| Crystal | Space group | System | expt. | Method | Remark | Enthalpy of formation [eV/atom] |
|---|---|---|---|---|---|---|
| monoclinic SrCaMg5Ag | Pm | - | - | HSE06 | doubtful: it includes the strain energy of another functional's geometry | -0.08 |
| tetragonal Ta4NbTe4 | I4/m | - | - | PBEsol | - | -0.21 |
| CsBr | P63/mmc | - | CsBr (Pm-3m): formation enthalpy -394.8 kJ/mol, or -2.046 eV/atom (298 K) | PBEsol | - | -1.89 |
| monoclinic Sc2SbAsS6 | Pm | - | - | r²SCAN+D3(BJ) | - | -1.26 |
| monoclinic Pt3SnSeS7 | Cm | - | - | PET-OMat-S+D3(BJ) (machine-learned potential) | doubtful: it relaxed to a cell whose proportions differ from the given one's by over 8% | -0.47 |
| monoclinic Y4N2STeSe | Cm | - | - | PET-OMat-S+D3(BJ) (machine-learned potential) | - | -1.91 |
| cubic CaY6Se8 | Fm-3m | - | - | HSE06 | - | -2.09 |
| rhombohedral Mg2YCu9 | R-3m | - | - | OFR2 | - | -0.17 |
| Rh2Pt | P-3m1 | - | - | r²SCAN | - | -0.01 |
| cubic Rb3Bi | Fm-3m | - | - | SevenNet-0 (machine-learned potential) | - | -0.29 |
| tetragonal TiMo2 | I4/mmm | - | - | PBEsol | - | -0.17 |
| monoclinic Nb2S | C2/m | - | - | HSE06 | doubtful: it includes the strain energy of another functional's geometry | -0.81 |
| orthorhombic ScInTe3 | Cmc21 | sheet, number of layers: 1 | - | LDA | doubtful: it includes the strain energy of another functional's geometry | -0.73 |
| Zr4CoIrPt2Cu4Al4 | I-42m | - | - | HSE06 | doubtful: it includes the strain energy of another functional's geometry | -0.70 |
| orthorhombic In3Ga2P5 | Imm2 | - | - | PET-MAD-S 1.6 (machine-learned potential) | - | -0.42 |
| In4SiCS2 | I-42m | - | - | r²SCAN | - | -0.13 |
| monoclinic Sc3SbSe2 | C2/c | - | - | PBEsol | - | -1.44 |
| beta-zinc molybdate | - | - | ZnMoO4 (P-1): formation enthalpy -1139.7 kJ/mol | r²SCAN+rVV10 | - | -2.03 |
| monoclinic Cs2TaVCl12 | P2/m | - | - | HSE06 | - | -1.49 |
| HfTiS2Se2 | Pm | sheet, 1 layer | - | rMS-RPBEl | doubtful: it includes the strain energy of another functional's geometry | -1.31 |
| tetragonal ZrTiPd | P4/nmm | - | - | r²SCAN | - | -0.47 |
| tetragonal RhPt2Zn4 | I4/mmm | - | - | r²SCAN | - | -0.51 |
| CoAl | P3m1 | - | CoAl (B2, Pm-3m): formation enthalpy -108.4 kJ/mol | PET-OMat-S (machine-learned potential) | - | -0.14 |
| rhombohedral K2AgNiBr6 | R-3 | - | - | PBEsol | - | -1.02 |